Computed values

We ran DFT (LDA) on Fe₂AuPdNi₄ (space group P4/mmm) and found that its elastic constant C13 is 194.4 GPa, its elastic constant C33 is 307.9 GPa, its elastic constant C44 is 136.8 GPa, its largest atomic spin magnetic moment is 2.932 μB, its magnetocrystalline anisotropy energy (positive for an easy axis) is -0.035 meV per atom and its MAE density (easy axis if positive) is -0.477 MJ/m³.
When Ga₂BN₃ (space group Imm2) (external pressure of 2.5 GPa) is calculated with MACE-MPA-0 (machine-learned potential), the lowest Γ-point phonon frequency excluding acoustic modes (imaginary reported as negative) is 157.5 cm^-1.
When Cu₃Al (space group P6₃/mmc) (ε_biax = -2.25% in the (10-10) plane, all other strains zero) is calculated with EAM (force field), the energy relative to the unstrained structure is 19.32 meV per atom and the avg. in-plane stress (+ = tension) is -12.38 GPa.
We ran MS-PBEl on Se₃Te₂ (space group Cc) and found that its effective mass of electrons is 0.41 m₀.
When CsNaLaRuO₆ (space group F-43m) is calculated with DFT-PBEsol, the ΔH_f is -1.7 eV per atom.
We ran MACE-MPA-0+D3(BJ) (machine-learned potential) on GaCuS₂ (space group R-3m) and found that its Voigt–Reuss–Hill shear modulus is 20.96 GPa, its Hill-averaged Young's modulus is 57.90 GPa, its elastic constant C11 is 107.0 GPa, its elastic constant C12 is 43.90 GPa, its elastic constant C13 is 51.46 GPa and its elastic constant C33 is 294.9 GPa.
We ran r2SCAN+rVV10 on Mn₄Co₅ (space group I4/mmm) and found that its atomic volume is 12 Å³ per atom.
We ran BEEF-vdW on Hf₂CoMg (space group F-43m) and found that its density of electronic states g(E) within roughly 0.2 eV on either side of the Fermi level is 0.935 states/eV per atom, its average v_F is 1.741 10⁵ m/s, its spin polarization near E_F is 48.55 %, its elastic constant C11 is 80.84 GPa, its elastic constant C12 is 98.73 GPa and its elastic constant C44 is 0.12 GPa.